Relaxed structures from a DFT study of Hf on Mo's site near the interface of amorphous HfO2 on monolayer MoS2

They can include metastable forms and reference structures, such as a clean host or a free molecule. Learned potentials proposed many of the starting structures, and made any amorphous part.

A periodic cell (H8Hf47Mo15O96S32, charge -2), relaxed in r2SCAN+rVV10:
198
Lattice="12.6898 0 0 0 10.9897 0 0 0 19.6023" pbc="T T T"
S 1.314 6.895 1.449
S 12.355 9.807 1.418
S 1.312 1.494 1.535
S 4.488 1.528 1.518
S 7.644 1.523 1.496
S 10.821 1.53 1.535
S 2.898 4.213 1.544
S 6.065 4.247 1.516
S 9.255 4.235 1.525
S 12.414 4.201 1.517
S 4.457 7.016 1.535
S 7.646 7.002 1.48
S 10.833 6.972 1.472
S 2.984 9.809 1.45
S 6.075 9.788 1.519
S 9.225 9.795 1.476
Mo 12.404 6.035 3.046
Mo 9.233 6.087 3.039
Hf 1.322 8.824 3.019
Mo 7.648 8.845 3.031
Mo 10.804 8.83 2.994
Mo 2.922 0.618 3.079
Mo 6.076 0.611 3.077
Mo 9.219 0.608 3.061
Mo 12.388 0.599 3.073
Mo 1.308 3.312 3.1
Mo 4.499 3.331 3.09
Mo 7.655 3.346 3.066
Mo 10.823 3.336 3.103
Mo 2.909 6.039 3.075
Mo 6.07 6.093 3.053
Mo 4.523 8.853 3.069
S 9.238 9.72 4.548
S 1.294 1.467 4.623
S 4.498 1.513 4.65
S 7.647 1.525 4.636
S 6.083 4.278 4.624
S 9.227 4.28 4.632
S 12.411 4.252 4.644
S 1.31 6.923 4.64
S 4.489 7.008 4.608
S 7.657 7.019 4.592
S 10.821 7.01 4.56
S 12.349 9.736 4.596
S 6.099 9.756 4.632
S 10.789 1.49 4.654
S 2.917 4.233 4.658
S 2.955 9.776 4.654
H 8.996 10.113 6.644
H 11.414 7.42 6.777
H 8.977 3.381 7.138
O 2.501 2.016 7.258
O 11.926 10.676 7.337
O 12.052 2.571 7.393
H 6.294 5.406 7.384
O 12.175 7.487 7.374
O 9.161 10.739 7.362
Hf 10.715 1.183 7.506
O 1.588 4.726 7.634
O 6.701 6.27 7.564
O 3.654 6.58 7.639
O 5.328 3.833 7.791
O 4.308 9.749 7.843
O 8.921 2.803 7.921
O 1.908 9.732 7.995
Hf 3.097 0.472 8.314
O 5.167 1.051 8.268
Hf 3.591 4.688 8.251
Hf 1.045 2.818 8.359
O 11.014 4.954 8.367
Hf 12.661 9.255 8.411
O 7.561 8.938 8.488
Hf 6.59 2.555 8.649
Hf 0.098 5.791 8.558
Hf 3.257 8.174 8.647
Hf 5.98 10.175 8.848
O 1.307 7.456 9.089
O 7.496 0.64 9.25
O 1.05 1.075 9.315
Hf 7.197 7.005 9.265
O 10.428 0.717 9.425
O 9.109 6.396 9.431
O 10.709 8.822 9.428
Hf 9.103 10.033 9.393
O 2.989 3.17 9.594
O 7.464 4.376 9.57
Hf 9.599 4.365 9.613
O 5.296 8.041 9.591
O 0.604 4.227 9.931
O 3.69 5.532 10.148
O 3.174 0.142 10.325
O 12.178 6.513 10.44
O 0.449 9.659 10.374
O 5.95 2.501 10.522
O 11.12 3.165 10.589
O 3.062 8.258 10.784
O 5.797 10.533 10.787
Hf 10.209 7.324 10.943
O 8.439 8.506 10.856
O 8.556 2.619 11.011
O 6.505 6.192 11.109
Hf 1.169 0.479 11.2
Hf 0.879 7.884 11.186
Hf 10.31 1.533 11.311
Hf 4.619 6.922 11.311
O 8.875 10.897 11.316
Hf 7.105 1.031 11.428
Hf 2.913 3.984 11.431
O 10.249 5.309 11.391
Hf 6.838 4.127 11.557
Hf 12.191 4.65 11.637
Hf 4.038 10.143 11.856
O 1.5 5.441 11.969
O 1.787 2.271 12.095
O 11.642 8.222 12.137
O 12.045 0.726 12.195
O 4.869 4.239 12.264
O 5.247 8.565 12.491
O 2.083 10.216 12.505
Hf 8.258 9.265 12.765
O 6.855 2.405 13.041
O 8.199 4.646 13.033
O 9.282 7.363 12.995
O 4.547 0.573 13.061
O 1.511 7.866 13.05
O 3.755 6.528 13.15
O 7.145 10.854 13.192
O 9.809 1.664 13.297
O 12.314 3.559 13.368
O 9.956 9.801 13.52
O 2.776 4.008 13.676
O 12.201 6.132 13.668
Hf 1.787 6.054 14.005
Hf 11.181 0.33 14.142
Hf 1.325 2.571 14.142
Hf 11.06 7.916 14.071
O 6.029 5.928 14.18
Hf 8.539 2.986 14.288
Hf 5.036 7.725 14.344
Hf 4.639 4.45 14.442
Hf 8.064 6.257 14.396
O 7.197 8.287 14.399
Hf 1.611 9.428 14.399
Hf 5.904 0.854 14.463
O 12.259 9.564 14.549
O 1.713 0.515 14.668
O 3.564 9.069 14.851
O 4.787 2.478 15.117
O 10.008 6.144 15.139
Hf 11.574 4.755 15.184
O 12.445 1.736 15.336
O 0.944 4.538 15.328
O 1.358 7.512 15.395
O 7.533 1.759 15.546
O 10.193 3.244 15.457
O 7.817 4.501 15.506
O 3.443 5.808 15.475
O 5.717 10.265 15.676
O 10.187 0.502 15.809
O 9.934 8.681 15.878
O 2.264 2.57 16.101
O 11.998 6.514 16.435
O 5.256 7.763 16.362
O 7.863 6.894 16.47
O 5.297 4.482 16.573
Hf 7.097 8.852 16.614
Hf 1.288 0.694 16.717
O 1.649 9.652 16.652
Hf 3.914 9.49 16.864
Hf 11.23 2.058 17.039
Hf 4.238 2.44 17.087
Hf 10.182 7.088 17.121
O 8.088 10.497 17.149
O 11.839 4.055 17.158
O 3.353 0.507 17.277
Hf 1.233 3.958 17.3
Hf 7.214 5.038 17.335
Hf 0.835 7.707 17.272
O 12.082 0.094 17.386
Hf 10.267 10.16 17.373
Hf 7.746 1.514 17.524
Hf 3.814 5.968 17.454
O 1.643 5.896 17.826
O 3.068 7.889 17.788
O 5.8 1.56 17.895
O 11.609 8.45 17.92
O 0.546 2.182 17.999
O 3.258 3.975 18.032
O 7.854 3.401 18.12
O 5.668 9.353 18.145
O 9.756 1.233 18.182
O 9.171 5.63 18.212
O 8.947 8.481 18.246
O 5.678 6.031 18.5
H 9.531 4.9 18.731
H 5.863 10.114 18.708
H 5.812 6.668 19.214
H 8.815 8.327 19.189

A periodic cell (H8Hf47Mo15O96S32, charge -1, net moment 1 μB), relaxed in r2SCAN+rVV10:
198
Lattice="12.6898 0 0 0 10.9897 0 0 0 19.6023" pbc="T T T"
S 12.344 9.776 1.445
S 1.315 1.449 1.542
S 4.499 1.498 1.528
S 7.642 1.493 1.501
S 10.807 1.502 1.537
S 6.064 4.22 1.52
S 9.249 4.207 1.525
S 12.414 4.159 1.526
S 1.317 6.844 1.479
S 10.836 6.94 1.482
S 4.455 6.981 1.548
S 7.643 6.968 1.489
S 6.08 9.748 1.529
S 2.995 9.778 1.484
S 9.215 9.76 1.489
S 2.9 4.168 1.556
Mo 9.234 6.056 3.045
Hf 1.323 8.779 3.039
Mo 7.648 8.806 3.043
Mo 10.797 8.802 3.007
Mo 2.937 0.587 3.094
Mo 6.081 0.576 3.086
Mo 9.214 0.577 3.067
Mo 12.371 0.569 3.076
Mo 1.308 3.265 3.109
Mo 4.504 3.298 3.099
Mo 7.653 3.316 3.07
Mo 10.816 3.304 3.104
Mo 2.91 5.992 3.091
Mo 12.403 5.99 3.058
Mo 6.068 6.06 3.064
Mo 4.53 8.82 3.085
S 1.29 1.423 4.634
S 7.649 1.496 4.643
S 6.087 4.245 4.634
S 9.225 4.249 4.636
S 12.405 4.204 4.65
S 1.309 6.868 4.645
S 4.49 6.97 4.625
S 7.659 6.982 4.604
S 10.819 6.972 4.571
S 6.108 9.724 4.643
S 9.229 9.691 4.559
S 12.332 9.717 4.589
S 4.512 1.486 4.66
S 10.778 1.467 4.653
S 2.917 4.184 4.667
S 2.97 9.749 4.653
H 8.999 10.111 6.665
H 11.336 7.426 6.865
H 8.999 3.389 7.147
O 2.493 2.019 7.237
O 11.912 10.668 7.302
O 12.056 2.57 7.362
H 6.291 5.41 7.406
O 12.158 7.498 7.37
O 9.154 10.761 7.362
Hf 10.717 1.187 7.532
O 1.588 4.739 7.621
O 6.702 6.279 7.556
O 3.646 6.595 7.633
O 5.325 3.847 7.786
O 4.306 9.766 7.831
O 8.935 2.802 7.921
O 1.904 9.751 7.979
Hf 3.096 0.488 8.315
O 5.166 1.064 8.262
Hf 1.041 2.83 8.348
Hf 3.591 4.703 8.26
O 11.012 4.966 8.354
Hf 12.657 9.268 8.408
O 7.562 8.95 8.481
Hf 0.097 5.8 8.56
Hf 3.253 8.192 8.64
Hf 6.588 2.566 8.652
Hf 5.977 10.186 8.847
O 1.299 7.478 9.074
O 7.496 0.651 9.249
O 1.042 1.087 9.305
Hf 7.198 7.017 9.261
O 10.448 0.709 9.437
O 9.109 6.407 9.428
O 10.706 8.828 9.419
Hf 9.1 10.04 9.401
O 2.981 3.177 9.585
O 7.467 4.383 9.562
Hf 9.601 4.376 9.611
O 5.295 8.057 9.582
O 0.593 4.236 9.914
O 3.696 5.535 10.15
O 3.168 0.154 10.323
O 12.183 6.523 10.442
O 0.443 9.675 10.367
O 5.947 2.514 10.52
O 11.12 3.171 10.584
O 3.058 8.268 10.774
O 5.791 10.547 10.783
Hf 10.21 7.331 10.941
O 8.439 8.516 10.853
O 8.556 2.63 11.012
O 6.501 6.202 11.101
Hf 1.165 0.494 11.195
Hf 0.877 7.903 11.181
Hf 10.309 1.544 11.319
Hf 4.617 6.94 11.305
O 8.874 10.908 11.316
Hf 7.103 1.041 11.427
Hf 2.927 3.983 11.435
O 10.252 5.317 11.386
Hf 6.841 4.138 11.555
Hf 12.196 4.655 11.635
Hf 4.035 10.159 11.857
O 1.507 5.43 11.965
O 1.788 2.281 12.091
O 11.641 8.237 12.133
O 12.046 0.737 12.2
O 4.876 4.241 12.27
O 5.242 8.578 12.489
O 2.076 10.224 12.497
Hf 8.261 9.276 12.764
O 6.857 2.415 13.04
O 8.199 4.658 13.032
O 9.283 7.373 12.992
O 1.512 7.87 13.041
O 4.542 0.593 13.056
O 3.758 6.535 13.146
O 7.141 10.862 13.187
O 9.81 1.673 13.302
O 12.313 3.563 13.367
O 9.958 9.811 13.522
O 2.783 4.01 13.677
O 12.202 6.136 13.656
Hf 1.792 6.058 13.996
Hf 11.185 0.338 14.143
Hf 1.328 2.578 14.14
Hf 11.064 7.922 14.066
O 6.03 5.938 14.186
Hf 8.541 2.999 14.285
Hf 5.036 7.734 14.34
Hf 4.644 4.454 14.442
Hf 8.064 6.268 14.394
O 7.197 8.299 14.397
Hf 1.611 9.435 14.39
Hf 5.904 0.867 14.456
O 12.261 9.57 14.553
O 1.715 0.522 14.667
O 3.565 9.081 14.843
O 4.793 2.487 15.126
O 10.007 6.152 15.135
Hf 11.576 4.763 15.175
O 12.45 1.744 15.342
O 0.946 4.546 15.323
O 1.371 7.518 15.386
O 7.533 1.77 15.542
O 10.194 3.254 15.461
O 7.819 4.511 15.508
O 3.445 5.812 15.474
O 5.719 10.279 15.669
O 10.189 0.515 15.813
O 9.931 8.694 15.878
O 2.27 2.578 16.104
O 11.999 6.533 16.414
O 5.257 7.778 16.364
O 7.862 6.909 16.472
O 5.298 4.49 16.587
Hf 7.097 8.87 16.6
O 1.65 9.66 16.647
Hf 1.289 0.703 16.716
Hf 3.91 9.497 16.855
Hf 11.233 2.072 17.038
Hf 4.242 2.447 17.093
Hf 10.182 7.096 17.112
O 11.842 4.071 17.157
O 8.088 10.51 17.162
O 3.353 0.515 17.286
Hf 1.235 3.968 17.294
Hf 7.212 5.051 17.331
Hf 0.835 7.716 17.256
O 12.083 0.105 17.398
Hf 3.814 5.976 17.449
Hf 10.269 10.168 17.366
Hf 7.753 1.532 17.515
O 1.64 5.907 17.832
O 3.073 7.899 17.795
O 5.806 1.558 17.908
O 11.613 8.454 17.925
O 0.55 2.195 18.005
O 3.259 3.983 18.041
O 7.844 3.417 18.133
O 5.666 9.399 18.141
O 9.757 1.252 18.19
O 9.177 5.641 18.216
O 8.956 8.489 18.249
O 5.679 6.06 18.506
H 5.861 10.235 18.59
H 9.546 4.88 18.68
H 5.832 6.787 19.122
H 8.822 8.318 19.187

A periodic cell (H8Hf47Mo15O96S32), relaxed in r2SCAN+rVV10:
198
Lattice="12.6898 0 0 0 10.9897 0 0 0 19.6023" pbc="T T T"
S 1.317 1.405 1.55
S 4.505 1.465 1.539
S 7.639 1.464 1.505
S 10.796 1.471 1.54
S 12.412 4.118 1.537
S 6.061 4.192 1.524
S 9.242 4.18 1.525
S 1.319 6.799 1.51
S 7.64 6.934 1.497
S 10.84 6.909 1.494
S 3.001 9.744 1.513
S 6.084 9.71 1.54
S 9.205 9.726 1.503
S 12.336 9.741 1.47
S 2.9 4.125 1.568
S 4.451 6.944 1.562
Mo 10.788 8.775 3.021
Mo 6.083 0.542 3.093
Mo 9.207 0.546 3.072
Mo 12.36 0.536 3.08
Mo 2.944 0.553 3.108
Mo 1.306 3.217 3.118
Mo 4.508 3.265 3.108
Mo 7.649 3.286 3.074
Mo 10.808 3.273 3.104
Mo 2.908 5.944 3.107
Mo 12.403 5.945 3.073
Mo 6.064 6.029 3.074
Mo 9.236 6.026 3.05
Hf 1.324 8.743 3.063
Mo 4.535 8.787 3.099
Mo 7.646 8.767 3.055
S 1.287 1.381 4.645
S 7.648 1.469 4.65
S 6.089 4.213 4.643
S 9.221 4.219 4.639
S 4.49 6.933 4.641
S 7.659 6.945 4.615
S 10.817 6.936 4.582
S 9.218 9.665 4.57
S 12.318 9.694 4.586
S 10.769 1.442 4.651
S 4.52 1.457 4.668
S 2.916 4.134 4.675
S 12.398 4.154 4.654
S 1.307 6.817 4.65
S 2.981 9.718 4.657
S 6.115 9.692 4.652
H 9.006 10.103 6.69
H 11.26 7.434 6.962
O 2.484 2.021 7.214
H 9.01 3.395 7.151
O 12.061 2.567 7.33
O 11.897 10.659 7.266
H 6.293 5.416 7.421
O 12.135 7.507 7.365
O 9.147 10.782 7.359
O 6.703 6.29 7.545
Hf 10.719 1.19 7.552
O 1.588 4.75 7.604
O 3.638 6.61 7.622
O 5.323 3.86 7.778
O 4.304 9.781 7.817
O 8.945 2.798 7.917
O 1.9 9.767 7.962
Hf 3.095 0.502 8.313
O 5.165 1.075 8.253
Hf 1.038 2.841 8.336
Hf 3.592 4.717 8.263
O 11.011 4.975 8.341
Hf 12.654 9.279 8.405
O 7.563 8.963 8.475
Hf 0.096 5.809 8.56
Hf 3.25 8.208 8.632
Hf 6.586 2.575 8.654
Hf 5.975 10.196 8.845
O 1.292 7.498 9.056
O 7.495 0.662 9.248
O 1.034 1.098 9.293
Hf 7.199 7.027 9.258
O 10.469 0.703 9.447
O 9.109 6.418 9.423
O 10.703 8.835 9.409
Hf 9.097 10.047 9.408
O 2.974 3.183 9.571
O 7.469 4.39 9.554
Hf 9.604 4.387 9.61
O 5.293 8.072 9.572
O 0.585 4.246 9.896
O 3.701 5.54 10.148
O 3.163 0.164 10.317
O 12.188 6.533 10.44
O 0.439 9.69 10.358
O 5.944 2.526 10.519
O 11.121 3.177 10.578
O 3.054 8.276 10.763
O 8.439 8.527 10.849
O 5.787 10.56 10.779
Hf 10.212 7.339 10.94
O 8.556 2.641 11.011
O 6.498 6.212 11.092
Hf 1.161 0.507 11.189
Hf 0.876 7.919 11.175
Hf 10.309 1.556 11.325
Hf 4.615 6.955 11.3
O 8.875 10.92 11.317
Hf 7.101 1.052 11.427
Hf 2.937 3.983 11.434
O 10.255 5.325 11.381
Hf 6.844 4.15 11.553
Hf 12.2 4.661 11.632
Hf 4.034 10.175 11.855
O 1.513 5.425 11.958
O 1.788 2.29 12.085
O 11.641 8.251 12.129
O 12.047 0.747 12.204
O 4.88 4.248 12.272
O 5.238 8.59 12.484
O 2.071 10.234 12.489
Hf 8.265 9.288 12.763
O 6.859 2.426 13.039
O 8.199 4.67 13.031
O 9.285 7.384 12.989
O 1.512 7.876 13.034
O 4.54 0.611 13.051
O 3.761 6.543 13.143
O 7.138 10.87 13.183
O 9.812 1.684 13.306
O 12.313 3.568 13.364
O 9.961 9.822 13.525
O 12.202 6.142 13.644
O 2.788 4.015 13.675
Hf 1.796 6.064 13.987
Hf 11.188 0.346 14.144
Hf 1.331 2.585 14.137
Hf 11.068 7.931 14.062
O 6.031 5.948 14.192
Hf 8.543 3.011 14.283
Hf 5.037 7.745 14.335
Hf 5.905 0.881 14.45
Hf 4.648 4.461 14.439
Hf 8.065 6.279 14.391
O 7.198 8.312 14.394
Hf 1.614 9.445 14.383
O 12.263 9.577 14.557
O 1.717 0.532 14.666
O 3.569 9.097 14.837
O 4.798 2.499 15.132
O 10.007 6.162 15.131
Hf 11.578 4.772 15.167
O 12.455 1.753 15.348
O 0.947 4.554 15.318
O 1.385 7.526 15.378
O 7.534 1.782 15.54
O 10.196 3.264 15.463
O 7.822 4.523 15.512
O 3.446 5.815 15.475
O 5.723 10.296 15.67
O 10.192 0.529 15.818
O 9.928 8.709 15.882
O 2.275 2.588 16.106
O 12.001 6.554 16.394
O 5.258 7.793 16.363
O 7.863 6.925 16.474
O 5.3 4.499 16.601
Hf 7.099 8.889 16.588
O 1.654 9.67 16.644
Hf 1.291 0.713 16.715
Hf 3.91 9.508 16.848
Hf 11.235 2.086 17.038
Hf 4.245 2.456 17.096
Hf 10.184 7.106 17.104
O 11.844 4.088 17.158
Hf 0.838 7.727 17.244
O 8.09 10.523 17.176
O 3.354 0.525 17.295
Hf 1.237 3.98 17.288
Hf 7.21 5.067 17.328
O 12.085 0.118 17.409
Hf 3.816 5.986 17.445
Hf 10.273 10.178 17.363
Hf 7.757 1.549 17.508
O 1.637 5.92 17.84
O 3.079 7.911 17.801
O 5.811 1.564 17.92
O 11.619 8.458 17.93
O 0.554 2.211 18.011
O 7.837 3.433 18.145
O 3.26 3.994 18.052
O 5.668 9.426 18.144
O 9.759 1.273 18.199
O 9.183 5.654 18.223
O 8.967 8.497 18.257
O 5.681 6.097 18.515
H 5.863 10.293 18.532
H 9.561 4.864 18.628
H 5.843 6.907 19.013
H 8.834 8.301 19.19

A periodic cell (H8Hf47Mo15O96S32, charge +1, net moment 1 μB), relaxed in HSE06+D3(BJ):
198
Lattice="12.6898 0 0 0 10.9897 0 0 0 19.6023" pbc="T T T"
S 4.452 1.437 1.544
S 7.575 1.433 1.537
S 12.338 4.083 1.55
S 6 4.164 1.542
S 1.249 6.751 1.52
S 7.574 6.902 1.528
S 10.766 6.88 1.531
S 2.951 9.721 1.52
S 6.031 9.68 1.545
S 9.126 9.693 1.544
S 12.248 9.719 1.484
S 1.251 1.373 1.569
S 10.716 1.442 1.558
S 2.832 4.081 1.566
S 9.17 4.155 1.551
S 4.389 6.915 1.584
Hf 1.256 8.72 3.05
Mo 10.708 8.75 3.038
Mo 2.9 0.549 3.103
Mo 6.014 0.506 3.094
Mo 9.14 0.516 3.086
Mo 12.275 0.511 3.081
Mo 1.236 3.189 3.111
Mo 4.441 3.236 3.1
Mo 10.741 3.243 3.106
Mo 7.579 3.255 3.08
Mo 2.835 5.88 3.098
Mo 12.329 5.897 3.077
Mo 5.999 5.992 3.079
Mo 9.165 5.998 3.064
Mo 7.571 8.732 3.07
Mo 4.505 8.773 3.095
S 1.232 1.352 4.621
S 7.575 1.438 4.635
S 10.704 1.42 4.636
S 12.332 4.116 4.641
S 6.015 4.179 4.628
S 9.153 4.185 4.625
S 1.245 6.775 4.63
S 4.415 6.908 4.611
S 7.585 6.909 4.611
S 10.752 6.901 4.576
S 9.143 9.638 4.572
S 2.925 9.694 4.637
S 6.048 9.667 4.65
S 12.247 9.674 4.584
S 4.458 1.432 4.653
S 2.845 4.091 4.652
H 9.065 10.114 6.699
H 11.21 7.428 7.053
O 2.478 2.009 7.18
H 9.064 3.406 7.15
O 11.894 10.66 7.243
O 12.079 2.565 7.297
O 12.12 7.517 7.343
O 9.162 10.806 7.354
H 6.315 5.43 7.46
O 6.744 6.296 7.545
Hf 10.739 1.199 7.578
O 1.607 4.765 7.596
O 3.639 6.627 7.628
O 5.332 3.887 7.789
O 4.309 9.803 7.811
O 8.989 2.803 7.902
O 1.904 9.782 7.936
O 5.172 1.092 8.244
Hf 3.092 0.515 8.306
Hf 1.053 2.857 8.314
Hf 3.605 4.74 8.288
O 11.011 5.011 8.318
Hf 12.657 9.289 8.392
O 7.569 8.993 8.475
Hf 0.104 5.822 8.556
Hf 3.249 8.234 8.618
Hf 6.588 2.591 8.665
Hf 5.978 10.224 8.844
O 1.285 7.528 9.034
O 7.501 0.678 9.248
O 1.057 1.121 9.283
Hf 7.213 7.063 9.255
O 9.109 6.428 9.43
O 10.708 8.838 9.391
Hf 9.109 10.059 9.413
O 10.491 0.699 9.459
O 2.963 3.205 9.563
O 7.503 4.363 9.556
Hf 9.627 4.406 9.6
O 5.303 8.09 9.558
O 0.551 4.253 9.856
O 3.728 5.528 10.171
O 3.17 0.167 10.309
O 0.443 9.713 10.338
O 12.219 6.544 10.44
O 5.957 2.536 10.526
O 11.113 3.186 10.577
O 3.061 8.279 10.733
O 8.463 8.538 10.847
O 5.795 10.57 10.774
Hf 10.232 7.346 10.931
O 8.561 2.635 11.039
O 6.499 6.212 11.062
Hf 1.176 0.52 11.178
Hf 0.885 7.952 11.163
Hf 10.317 1.567 11.336
Hf 4.627 6.98 11.281
O 8.886 10.927 11.315
Hf 7.112 1.06 11.431
O 10.281 5.34 11.365
Hf 2.985 3.968 11.456
Hf 6.871 4.153 11.558
Hf 12.222 4.663 11.622
Hf 4.05 10.199 11.855
O 1.537 5.376 11.954
O 1.819 2.288 12.086
O 11.658 8.26 12.115
O 12.064 0.763 12.199
O 4.919 4.227 12.295
O 5.225 8.596 12.48
O 2.081 10.232 12.47
Hf 8.295 9.299 12.762
O 4.57 0.634 13.037
O 6.886 2.425 13.05
O 8.215 4.68 13.043
O 9.305 7.398 12.987
O 1.541 7.867 13.01
O 3.79 6.527 13.126
O 7.152 10.869 13.175
O 9.837 1.69 13.312
O 12.339 3.574 13.356
O 9.985 9.829 13.526
O 12.226 6.147 13.64
O 2.821 4.008 13.677
Hf 1.817 6.059 13.967
Hf 11.091 7.943 14.045
Hf 11.216 0.352 14.137
Hf 1.353 2.588 14.13
O 6.058 5.956 14.199
Hf 8.572 3.023 14.287
Hf 5.046 7.737 14.321
Hf 5.931 0.9 14.436
Hf 4.675 4.468 14.438
Hf 8.092 6.292 14.402
O 7.212 8.319 14.385
Hf 1.635 9.441 14.366
O 12.291 9.584 14.529
O 1.732 0.528 14.659
O 3.592 9.1 14.824
O 4.831 2.508 15.145
O 10.04 6.185 15.131
Hf 11.608 4.781 15.161
O 12.483 1.754 15.344
O 0.974 4.548 15.306
O 1.394 7.527 15.354
O 7.561 1.791 15.538
O 10.226 3.278 15.455
O 7.859 4.544 15.523
O 3.473 5.826 15.462
O 5.741 10.317 15.664
O 10.227 0.534 15.816
O 10.002 8.713 15.884
O 2.301 2.58 16.099
O 12.036 6.522 16.418
O 5.271 7.813 16.352
O 7.882 6.96 16.489
O 5.324 4.517 16.609
Hf 7.09 8.919 16.557
O 1.685 9.666 16.627
Hf 1.319 0.711 16.703
Hf 3.919 9.503 16.834
Hf 11.268 2.083 17.027
Hf 4.269 2.443 17.099
O 11.878 4.07 17.149
Hf 10.233 7.114 17.107
Hf 0.875 7.713 17.226
O 8.119 10.512 17.186
O 3.373 0.524 17.3
Hf 1.263 3.972 17.274
Hf 7.233 5.083 17.329
Hf 10.313 10.179 17.35
O 12.114 0.125 17.416
Hf 3.837 5.975 17.434
Hf 7.788 1.553 17.5
O 1.678 5.906 17.84
O 3.098 7.906 17.798
O 5.841 1.558 17.93
O 11.693 8.447 17.929
O 0.593 2.206 18.009
O 3.287 3.981 18.05
O 7.84 3.441 18.146
O 5.678 9.459 18.136
O 9.782 1.285 18.194
O 9.216 5.66 18.228
O 9.088 8.516 18.297
O 5.692 6.118 18.533
H 5.861 10.353 18.453
H 9.591 4.845 18.567
H 5.853 6.976 18.934
H 9.011 8.331 19.232
